First-principles data

According to r2SCAN meta-GGA, the 237Np Mössbauer spectrum of Cs3NpO4(OH)2·3H2O in C2/c has a Np isomer shift relative to NpAl2 of -76 mm/s, a quadrupole coupling eQV_zz at the Np site of -124.65 mm/s, an EFG Vzz (Np) of -63.7 ×10²¹ V/m² and a (Vxx − Vyy)/Vzz at the Np site of 0.34.

According to r2SCAN meta-GGA, orthorhombic Sr2MgUS5 in Cmc21 has a DOS effective mass md* of the conduction band of 6.9 m₀, an effective density of states at the conduction band edge at 300 K of 4.5e+20 cm⁻³, a CB1–CB2 separation within the CBM spin channel of 0.00 eV, an energy offset to the CBM of the other spin channel of 0.68 eV, a valence-band hole effective mass of 1.7 m₀ and a mdh* of 1.8 m₀.